Crystal, Case, Theory, Remark, Result
gaseous AuCl(N2), name: chloro(dinitrogen)gold, binary-encounter-Bethe (BEB) theory on G0W0 levels//ωB97X-D3(BJ), not checked against measurements, total ionization cross section at an incident electron energy of 12 eV 0.589 Å²; total ionization cross section at an incident electron energy of 15 eV 2.25 Å²; total ionization cross section at an incident electron energy of 20 eV 4.90 Å²; total ionization cross section at an incident electron energy of 30 eV 8.76 Å²; total ionization cross section at an incident electron energy of 50 eV 12.0 Å²; total ionization cross section at an incident electron energy of 70 eV 12.7 Å²
gaseous RuO2F, name: fluorodioxoruthenium, binary-encounter-Bethe (BEB) theory on G0W0 levels//ωB97X-D3(BJ), not checked against measurements, total ionization cross section at an incident electron energy of 12 eV 0.109 Å²; total ionization cross section at an incident electron energy of 15 eV 0.568 Å²; total ionization cross section at an incident electron energy of 20 eV 2.16 Å²; total ionization cross section at an incident electron energy of 30 eV 4.78 Å²; total ionization cross section at an incident electron energy of 50 eV 7.39 Å²; total ionization cross section at an incident electron energy of 70 eV 8.36 Å²
gaseous NbCl5(NCMe), name: (acetonitrile)pentachloroniobium, binary-encounter-Bethe (BEB) theory on Hartree-Fock orbitals with an ωB97M-V threshold, not checked against measurements, total ionization cross section at an incident electron energy of 12 eV 0.247 Å²; total ionization cross section at an incident electron energy of 15 eV 2.71 Å²; total ionization cross section at an incident electron energy of 20 eV 8.59 Å²; total ionization cross section at an incident electron energy of 30 eV 16.7 Å²; total ionization cross section at an incident electron energy of 50 eV 23.4 Å²; total ionization cross section at an incident electron energy of 70 eV 24.8 Å²
gaseous ZrCl4(thf), name: tetrachloro(tetrahydrofuran)zirconium, binary-encounter-Bethe (BEB) theory on G0W0 levels//ωB97X-D3(BJ), not checked against measurements, total ionization cross section at an incident electron energy of 12 eV 0.380 Å²; total ionization cross section at an incident electron energy of 15 eV 4.10 Å²; total ionization cross section at an incident electron energy of 20 eV 11.1 Å²; total ionization cross section at an incident electron energy of 30 eV 20.8 Å²; total ionization cross section at an incident electron energy of 50 eV 28.6 Å²; total ionization cross section at an incident electron energy of 70 eV 30.1 Å²
gaseous SiH3(iPr), name: isopropylsilane, binary-encounter-Bethe (BEB) theory on G0W0 levels//ωB97X-D3(BJ), not checked against measurements, total ionization cross section at an incident electron energy of 12 eV 0.164 Å²; total ionization cross section at an incident electron energy of 15 eV 1.62 Å²; total ionization cross section at an incident electron energy of 20 eV 4.91 Å²; total ionization cross section at an incident electron energy of 30 eV 9.55 Å²; total ionization cross section at an incident electron energy of 50 eV 12.9 Å²; total ionization cross section at an incident electron energy of 70 eV 13.4 Å²
gaseous c-C5H10, name: cyclopentane, binary-encounter-Bethe (BEB) theory on G0W0 levels//ωB97X-D3(BJ), not checked against measurements, total ionization cross section at an incident electron energy of 12 eV 0.0738 Å²; total ionization cross section at an incident electron energy of 15 eV 1.68 Å²; total ionization cross section at an incident electron energy of 20 eV 4.86 Å²; total ionization cross section at an incident electron energy of 30 eV 9.65 Å²; total ionization cross section at an incident electron energy of 50 eV 13.5 Å²; total ionization cross section at an incident electron energy of 70 eV 14.2 Å²
gaseous PH2F, name: fluorophosphine, binary-encounter-Bethe (BEB) theory on G0W0 levels//ωB97X-D3(BJ), not checked against measurements, total ionization cross section at an incident electron energy of 12 eV 0.161 Å²; total ionization cross section at an incident electron energy of 15 eV 0.613 Å²; total ionization cross section at an incident electron energy of 20 eV 1.60 Å²; total ionization cross section at an incident electron energy of 30 eV 3.27 Å²; total ionization cross section at an incident electron energy of 50 eV 4.71 Å²; total ionization cross section at an incident electron energy of 70 eV 5.10 Å²
gaseous ZnMeCl, name: chloro(methyl)zinc, binary-encounter-Bethe (BEB) theory on G0W0 levels//ωB97X-D3(BJ), not checked against measurements, total ionization cross section at an incident electron energy of 12 eV 0.225 Å²; total ionization cross section at an incident electron energy of 15 eV 1.36 Å²; total ionization cross section at an incident electron energy of 20 eV 3.48 Å²; total ionization cross section at an incident electron energy of 30 eV 6.48 Å²; total ionization cross section at an incident electron energy of 50 eV 8.96 Å²; total ionization cross section at an incident electron energy of 70 eV 9.53 Å²
gaseous Si(SiMe3)F3, name: trifluoro(trimethylsilyl)silane, binary-encounter-Bethe (BEB) theory on G0W0 levels//ωB97X-D3(BJ), not checked against measurements, total ionization cross section at an incident electron energy of 12 eV 0.201 Å²; total ionization cross section at an incident electron energy of 15 eV 1.26 Å²; total ionization cross section at an incident electron energy of 20 eV 4.95 Å²; total ionization cross section at an incident electron energy of 30 eV 11.0 Å²; total ionization cross section at an incident electron energy of 50 eV 16.3 Å²; total ionization cross section at an incident electron energy of 70 eV 17.8 Å²
gaseous SiHFClI, name: chlorofluoroiodosilane, binary-encounter-Bethe (BEB) theory on G0W0 levels//ωB97X-D3(BJ), not checked against measurements, total ionization cross section at an incident electron energy of 12 eV 0.502 Å²; total ionization cross section at an incident electron energy of 15 eV 2.14 Å²; total ionization cross section at an incident electron energy of 20 eV 5.02 Å²; total ionization cross section at an incident electron energy of 30 eV 8.98 Å²; total ionization cross section at an incident electron energy of 50 eV 11.9 Å²; total ionization cross section at an incident electron energy of 70 eV 12.3 Å²
gaseous As(CF3)3, name: tris(trifluoromethyl)arsine, binary-encounter-Bethe (BEB) theory on G0W0 levels//ωB97X-D3(BJ), not checked against measurements, total ionization cross section at an incident electron energy of 12 eV 0.0399 Å²; total ionization cross section at an incident electron energy of 15 eV 0.488 Å²; total ionization cross section at an incident electron energy of 20 eV 2.40 Å²; total ionization cross section at an incident electron energy of 30 eV 7.67 Å²; total ionization cross section at an incident electron energy of 50 eV 13.7 Å²; total ionization cross section at an incident electron energy of 70 eV 16.4 Å²
gaseous SbH2Cl, name: chlorodihydridoantimony, binary-encounter-Bethe (BEB) theory on G0W0 levels//ωB97X-D3(BJ), not checked against measurements, total ionization cross section at an incident electron energy of 12 eV 0.448 Å²; total ionization cross section at an incident electron energy of 15 eV 1.98 Å²; total ionization cross section at an incident electron energy of 20 eV 4.38 Å²; total ionization cross section at an incident electron energy of 30 eV 7.31 Å²; total ionization cross section at an incident electron energy of 50 eV 9.09 Å²; total ionization cross section at an incident electron energy of 70 eV 9.09 Å²
gaseous P(CF3), name: (trifluoromethyl)phosphorus, binary-encounter-Bethe (BEB) theory on G0W0 levels//ωB97X-D3(BJ), not checked against measurements, total ionization cross section at an incident electron energy of 12 eV 0.180 Å²; total ionization cross section at an incident electron energy of 15 eV 0.748 Å²; total ionization cross section at an incident electron energy of 20 eV 2.03 Å²; total ionization cross section at an incident electron energy of 30 eV 4.54 Å²; total ionization cross section at an incident electron energy of 50 eV 7.02 Å²; total ionization cross section at an incident electron energy of 70 eV 7.90 Å²
gaseous GaCl2(SMe), name: dichloro(methanethiolato)gallium, binary-encounter-Bethe (BEB) theory on G0W0 levels//ωB97X-D3(BJ), not checked against measurements, total ionization cross section at an incident electron energy of 12 eV 0.438 Å²; total ionization cross section at an incident electron energy of 15 eV 2.52 Å²; total ionization cross section at an incident electron energy of 20 eV 6.45 Å²; total ionization cross section at an incident electron energy of 30 eV 11.6 Å²; total ionization cross section at an incident electron energy of 50 eV 15.4 Å²; total ionization cross section at an incident electron energy of 70 eV 16.0 Å²
gaseous InCl2(OEt), name: dichloro(ethoxo)indium, binary-encounter-Bethe (BEB) theory on Hartree-Fock orbitals with an ωB97M-V threshold, not checked against measurements, total ionization cross section at an incident electron energy of 12 eV 0.164 Å²; total ionization cross section at an incident electron energy of 15 eV 1.53 Å²